Calculated properties

Q: What does r2SCAN give for substitutional Na on the Ga site (NaGa) in beta-Ga2O3 (space group C2/m) (on the 4i site with 6 O neighbours at a mean 1.99 Å)?
A: The unpaired-spin count for q = 0 is 0.0, the unpaired-spin count for q = -1 is 1 and the unpaired-spin count for q = -2 is 0.0.

Q: What does r2SCAN+rVV10 give for interstitial Co in AlSb (space group F-43m) (remark: a lower state may be missing)?
A: The unpaired-spin count for q = +1 is 2, the unpaired-spin count for q = -1 is 0.0 and the unpaired-spin count for q = -2 is 1.

Task: estimate the r2SCAN result for substitutional Ta on the Zr site (TaZr) in ordered Hf0.5Zr0.5O2 (space group Cmmm) (remark: the spin is unsure).
Answer: unpaired-spin count for q = +1 0.0, unpaired-spin count for q = 0 1 and local magnetic moment on the Ta atom in charge state 0, within its PAW sphere 0.64 μ_B

Task: estimate the r2SCAN result for substitutional F on the O site (FO) in bixbyite Dy2O3.
Answer: unpaired-spin count for q = +1 0.0 and unpaired-spin count for q = 0 1